Calculated properties

formula & case & method & remark & energy relative to the polar orthorhombic Pca2_1 phase [meV per formula unit] \\
\hline
Tm-doped tetragonal (P42/nmc) Hf$_{0.5}$Zr$_{0.5}$O$_{2}$ with Tm on 12.5% of cation sites and compensating vacancies on 3.12% of O sites & zero stress, one Hf$_{14}$Zr$_{14}$Tm$_{4}$O$_{62}$ special quasirandom structure (SQS) & LDA & the same calculation in r2SCAN+rVV10 missed its lab check & -31.1 \\
antipolar orthorhombic (Pbca) HfO2 with S on 1.56% of the anion sites & Hf$_{32}$O$_{63}$S supercell, cell shape and volume relaxed to zero stress & HSE06 on r²SCAN+rVV10 geometries & not checked against measurements & -15.9 \\
La-doped tetragonal (P42/nmc) Hf$_{0.25}$Zr$_{0.75}$O$_{2}$ with La on 12.5% of cation sites and compensating vacancies on 3.12% of O sites & zero stress, one Zr$_{21}$Hf$_{7}$La$_{4}$O$_{62}$ special quasirandom structure (SQS) & LDA & the same calculation in r2SCAN+rVV10 missed its lab check; the polar phase is strongly distorted; the tetragonal cell is distorted, and is tetragonal only on average & -39.8 \\
antipolar orthorhombic (Pbca) HfO2 with Sc on 9.38% of the cation sites and P on 9.38% of the cation sites & stress-free, one quasi-random Hf26Sc3P3O64 cell & PBEsol & not checked against measurements & 12.2 \\
tetragonal (P42/nmc) ZrO2 with Sr on 3.12% of the cation sites and W on 3.12% of the cation sites & stress-free, one quasi-random Zr30SrWO64 cell & PBEsol & the same calculation in r2SCAN+rVV10 missed its lab check & 10.6 \\
antipolar orthorhombic (Pbca) HfO2 with Tb on 6.25% of the cation sites and compensating vacancies on 1.56% of the O sites & stress-free, one quasi-random Hf30Tb2O63 cell & HSE06 on r²SCAN+rVV10 geometries & not checked against measurements & -10.0 \\
germanium and tin co-doped ZrO$_{2}$, monoclinic P21/c polymorph, 3.12% and 3.12% of cation sites respectively & zero stress, one Zr$_{30}$GeSnO$_{64}$ special quasirandom structure (SQS) & HSE06 on r²SCAN+rVV10 geometries & not checked against measurements & -57.1 \\
Al-substituted m-phase ZrO$_{2}$ (P21/c), cation-site fraction 12.5%, compensating vacancies on 3.12% of the O sites, dopants clustered on neighbouring sites & Zr$_{28}$Al$_{4}$O$_{62}$ supercell, cell shape and volume relaxed to zero stress & r2SCAN & not checked against measurements & -35.8 \\